| formula | case | method | remark | ¹⁷O quadrupolar coupling constant C_Q [MHz] | asymmetry ηQ of the quadrupole coupling tensor |
|---|---|---|---|---|---|
| a-InGaZnO₄ at a low density of 5.24 g/cm³ | O atom (bonded to 1 In, 1 Ga and 1 Zn; to 1 In and 2 Ga without the defect; 2.16 Å from the defect) at an O vacancy (charge +2; the missing O was bonded to 1 Ga and 3 Zn; nearest metals Zn at 1.8 Å, Ga at 2.0 Å, Zn at 2.8 Å, Zn at 2.8 Å and In at 3.5 Å) | r²SCAN | such values missed their lab check; a learned potential made the glass; includes a lasting rearrangement of the glass | 5.20 | 0.35 |